Calculated properties

interstitial B in the Σ11 (113)[1-10] symmetric tilt GB of CaF2-structured CoSi2, one solute per 0.94 nm² of boundary area by RPBE (remark: not checked against measurements) => segregation energy for the energetically preferred site, interstitial solute in bulk CoSi2 as reference (negative = stable segregation) -1.48 eV